{"compound": "Si0.5Ge0.5(100) (2×1), H-capped on every dimer atom, with 13.1 nm⁻² of extra O added", "system": "recoil ejection of SiO2(OH)2 from the surface, kick along the outward normal to the group SiO2(OH)2 as a whole with ligands that it shared with its neighbours, which has 1 O-Ge and 1 O-Si bonds to the surface and whose Si lies 1.80 Å below the highest atom, 1.22 nm² cell at 0 K", "method": "r²SCAN molecular dynamics", "remark": "not checked against measurements", "estimated outward translational kinetic energy of emitted SiO(OH)2 far from the surface, given a recoil of 13.92 eV [eV]": 1.08, "estimated outward translational kinetic energy of emitted SiO(OH)2 far from the surface, given a recoil of 14.69 eV [eV]": 1.47}